* C8H5CrNO3 (P2_1/c, #14): r²SCAN+rVV10 calculated smallest valence-to-conduction band separation at the same k-point 3.01 eV
* C9H11NO5S (P2_1, #4): r²SCAN+rVV10 calculated smallest valence-to-conduction band separation at the same k-point 4.61 eV
* BeRbCsBr4 (P2_1/m, #11): r²SCAN+rVV10 calculated smallest valence-to-conduction band separation at the same k-point 5.30 eV
* CdMnBr4 (R-3m): HSE06 hybrid DFT calculated smallest valence-to-conduction band separation at the same k-point 3.91 eV
* CuSrN (P4_2/mmc, #131): HSE06 hybrid DFT calculated smallest valence-to-conduction band separation at the same k-point 0.62 eV, calculated SOC-corrected band gap 0.62 eV, calculated minimum direct band gap with spin-orbit coupling 0.62 eV
* Zr2Pb4Sb2O13 (Imm2, #44): HSE06 hybrid DFT calculated smallest valence-to-conduction band separation at the same k-point 3.39 eV, calculated SOC-corrected band gap 2.39 eV, calculated minimum direct band gap with spin-orbit coupling 3.26 eV
* NiP3O9 (P-1): HSE06 hybrid DFT calculated smallest valence-to-conduction band separation at the same k-point 1.44 eV
* NpMgYO6 (P-31c, #163): HSE06 hybrid DFT calculated smallest valence-to-conduction band separation at the same k-point 2.94 eV, calculated SOC-corrected band gap 2.61 eV, calculated minimum direct band gap with spin-orbit coupling 2.61 eV
* C14H11NO2S (P-1, #2): HSE06 hybrid DFT calculated smallest valence-to-conduction band separation at the same k-point 4.60 eV, calculated SOC-corrected band gap 4.59 eV
* Sc3SeI4Cl3 (P3m1): HSE06 hybrid DFT calculated smallest valence-to-conduction band separation at the same k-point 2.71 eV, calculated SOC-corrected band gap 2.43 eV, calculated minimum direct band gap with spin-orbit coupling 2.43 eV
* K4InO3 (P-1): HSE06 hybrid DFT calculated smallest valence-to-conduction band separation at the same k-point 2.73 eV, calculated SOC-corrected band gap 2.64 eV
* Pb2HgCrO6 (P-1): HSE06 hybrid DFT calculated smallest valence-to-conduction band separation at the same k-point 2.78 eV, calculated SOC-corrected band gap 2.77 eV, calculated minimum direct band gap with spin-orbit coupling 2.78 eV